First-principles data

Q: What does PET-OMat-S (machine-learned potential) give for CsAgRuBr₆ (space group P312)?
A: The elastic stiffness coefficient c44 is 3.94 GPa, the highest Gamma-point phonon wavenumber of the calculated cell is 222.6 cm⁻¹, the VRH Poisson's ratio is 0.356, the polycrystalline longitudinal elastic wave velocity vl is 1.986 km s⁻¹, the polycrystalline shear wave velocity is 0.940 km s⁻¹ and the elastic-constant Debye temperature TD is 92.77 K.

Task: estimate the HSE06 result for the neutral point defect As_In (site 3 of 3) in ordered In₀.₈₇₅Al₀.₁₂₅As (space group I4̄m2) (periodic cell with 32 atoms).
Answer: computed electronic gap between occupied and empty levels 0.000 eV

Q: What does PBEsol give for a neutral U vacancy in UO2 (space group Fm-3m) (24-atom cell)?
A: The mean outward displacement of first-shell atoms from the defect site is 0.234 angstrom and the maximum host-atom displacement is 0.234 angstrom.

Q: What does BEEF-vdW give for the (100) facet of Fe₇Ga₃ (space group C2/m) (film 12.7 angstroms in thickness)?
A: The mean density of states in a window of roughly ±0.2 eV centred on EF is 0.655 states/eV per atom, the spin polarisation in the vicinity of the Fermi level is -50.84 % and the largest local magnetic moment (spin contribution) is 2.686 μB.

Task: estimate the HSE06 result for MnCu₄S₅ (space group I4̄).
Answer: mean density of states in a window of roughly ±0.2 eV centred on EF 0.276 states/eV per atom, spin polarisation in the vicinity of the Fermi level 96.14 % and largest local magnetic moment (spin contribution) 3.151 μB

Q: What does HSE06 give for the (311) facet of BaBi₃ (space group Pm3̄m) (film 7.6 angstroms in thickness)?
A: The computed band gap is 0.00 eV.

Q: What does r2SCAN+rVV10 give for the point defect N_S in Pd₃In₂S₂ (space group R3̄m) (1 of 8 replaced)?
A: The energy of substitution is 2.51 eV.

Task: estimate the HSE06 result for the (110) surface of Zr3Fe (space group P4/mmm) (6.8 Å film) (remark: doubtful).
Answer: net magnetic moment μ 0.20 μ_B/atom